Simulation summary

| formula | space group | system | measured | method | remark | result |
|---|---|---|---|---|---|---|
| KYTe2 | R-3m | - | - | Boltzmann equation in r²SCAN | - | share of the lattice thermal conductivity that is tunnelling between modes at 300 K by the Boltzmann equation in r2SCAN 2.55 %; ratio of the best direction's lattice thermal conductivity to the worst's at 300 K by the Boltzmann equation in r2SCAN 1.87; lattice thermal conductivity in r2SCAN at 300 K in the worst direction 2.04 W/(m K); mean width of the phonons, as a share of their frequency, at 300 K by the Boltzmann equation in r2SCAN 1.46 %; mean lattice thermal conductivity at 300 K by the Boltzmann equation in r2SCAN 3.23 W/(m K) |
| Sc2BiSe | P-6m2 | - | - | r2SCAN | - | bulk modulus 71 GPa |
| TiFeNi6 | Fm-3m | - | - | r2SCAN | - | shear modulus 103 GPa; Young's modulus 266 GPa |
| Ca5As4P4 | C2/m | - | - | r²SCAN+rVV10 | - | bulk modulus 53 GPa |
| HoMnGe | Pnma | - | - | r2SCAN | 4f moments left out | net magnetic moment 0.00 μB per atom |
| Rb4TeO5 | I4 | (101) slab | - | r2SCAN | may be polar | surface energy 0.43 J/m² |
| Fe4RhGe | P4/mmm | (103) slab | - | r2SCAN | - | surface energy 1.96 J/m² |
| Ba5Bi2O2 | Ima2 | - | - | r2SCAN | - | electronic permittivity 7.50; lowest optical vibration at Γ -57 cm⁻¹; highest vibration at Γ, with the longitudinal shift 359 cm⁻¹ |
| Ca4MnO5 | I4/m | - | - | r²SCAN+U | - | net magnetic moment 0.00 μB per atom |
| vanadyl difluoride (VOF2) | Cc | - | - | Boltzmann equation in the hybrid HSE06 | - | share of the lattice thermal conductivity that is tunnelling between modes at 300 K by the Boltzmann equation in HSE06 6.47 %; mean width of the phonons, as a share of their frequency, in HSE06 at 300 K 2.2 % |
| Ba3Ag2Au3 | P-62m | - | - | isotropic Eliashberg theory in r²SCAN | - | superconducting temperature by isotropic Eliashberg theory in r2SCAN 0.0 K |
| half-Heusler MnPtSb | - | - | ordered moment = 4.02 μB (half-Heusler, for Mn, spin moment only, XMCD sum rules), saturation magnetisation = 0.691 T (bulk value, approximate) | r2SCAN | - | largest atomic moment 4.13 μB; magnetisation 0.81 T; size of the spin polarisation at Fermi level 43 %; lead of parallel spins over the best other order 123 meV per magnetic atom |